First-principles data

Formula; Symmetry; System; Theory; Remark; Result
palmierite-type Ba3V2O8; -; ε_[1-100] = +0.75%, uniaxial; r2SCAN; -; "minimum optical phonon frequency ω_min at the Γ point (imaginary modes negative) 39.56 cm⁻¹; average high-frequency dielectric constant 3.674; directionally averaged long-wavelength refractive index 1.917"
Sb4GaNAs4; I-4; -; PET-OMAD-S (machine-learned potential); -; minimum optical phonon frequency ω_min at the Γ point (imaginary modes negative) 51.36 cm⁻¹
In3Al2AsSb4; R3m; -2% biaxial strain in the (10-10) plane; SevenNet-0 (machine-learned potential); -; minimum optical phonon frequency ω_min at the Γ point (imaginary modes negative) 24.63 cm⁻¹
rubidium osmium fluoride (RbOsF6); R-3; constrained to the KOsF6 lattice; HSE06; -; minimum optical phonon frequency ω_min at the Γ point (imaginary modes negative) 63.76 cm⁻¹
In2Ga2Se3Te; Cm; -; SevenNet-0+D3(BJ) (machine-learned potential); -; minimum optical phonon frequency ω_min at the Γ point (imaginary modes negative) 29.00 cm⁻¹
zirconium vanadium gallium nitride (ZrV5Ga2N2); Amm2; -; PBEsol; -; minimum optical phonon frequency ω_min at the Γ point (imaginary modes negative) 98.74 cm⁻¹
MgFePt2; P4/mmm; -0.5% biaxial strain in the (001) plane; rVV10; -; minimum optical phonon frequency ω_min at the Γ point (imaginary modes negative) 76.68 cm⁻¹
B2NP; I-42d; under 3 GPa; PBEsol; -; "minimum optical phonon frequency ω_min at the Γ point (imaginary modes negative) 392.2 cm⁻¹; direction-averaged lattice contribution to the thermal conductivity at 300 K 240.9 W m-1 K-1; in-plane (⊥ c) lattice thermal conductivity at 300 K 249.4 W m-1 K-1; c-axis phonon thermal conductivity κph at T = 300 K 224.0 W m-1 K-1; mean phonon thermal conductivity κph at 300 K, excluding phonon-isotope scattering 259.8 W m-1 K-1"
RbScGeCl6; P312; (10-10) in-plane biaxial strain of -0.75%; HSE06; -; minimum optical phonon frequency ω_min at the Γ point (imaginary modes negative) 17.00 cm⁻¹
Cu2SiS3; Cmc2_1; (001) in-plane biaxial strain of -3%; vdW-DF; -; minimum optical phonon frequency ω_min at the Γ point (imaginary modes negative) 54.00 cm⁻¹
aluminum zirconium indium carbide (AlZr4InC2); P-6m2; -; PBEsol; -; "minimum optical phonon frequency ω_min at the Γ point (imaginary modes negative) 64.60 cm⁻¹; ρab (phonon-limited, 300 K) 12.51 μΩ-cm; phonon-induced electrical resistivity in the c direction at 300 K 71.01 μΩ-cm; e-ph coupling constant 0.202; electron mean free path at 300 K 12.11 nm"
ordered GeS0.5Se1.5; Cm; -3.6% (001) biaxial strain, out-of-plane dimension fixed; SevenNet-l3i5+D3(BJ) (machine-learned potential); doubtful: it relaxed to a cell whose proportions differ from the given one's by over 8%; minimum optical phonon frequency ω_min at the Γ point (imaginary modes negative) 49.83 cm⁻¹